First-principles data

Formula	Space group	Method	Remark	Formation energy [eV/atom]
ScZn2Zr	Cmcm	PBEsol	-	-0.3
IrRh2Zn3Zr3	P-62m	optB88-vdW	doubtful: it includes the strain energy of another functional's geometry	-0.6
chalcopyrite AlCuSe2	I-42d	SCAN	-	-0.7
AgAuLaPd	R3m	TM	doubtful: it includes the strain energy of another functional's geometry	-0.5
Cu6La2Sr	P6/mmm	r2SCAN	-	-0.1
AsBa4P3Ru4	I4mm	HSE06	-	-1.0
NaScP2S6	Fdd2	PET-OMat-S (machine-learned potential)	-	-0.9
NiAu4Zn3	P4/mmm	AM05	doubtful: it includes the strain energy of another functional's geometry	-0.2
KScSe2	R3m	r2SCAN+SOC	doubtful: it includes the strain energy of another functional's geometry	-1.9
AlGa3Mg2S4Se4	P1	r2SCAN	-	-1.1
C4Nb3Ta	Pm-3m	PET-OMAD-S (machine-learned potential)	-	-0.6
GeTi3	Cmcm	BEEF-vdW	doubtful: it includes the strain energy of another functional's geometry	-0.4